Computed values

compound & symmetry & method & IP_HSE06 [eV] & electron affinity χ of the lowest-energy surface calculated with HSE06 [eV] \\
\hline
Zn$_{2}$MnTa$_{2}$O$_{8}$(100) surface & C2/c & HSE06, as a correction to r2SCAN+rVV10 & 5.29 & 1.33 \\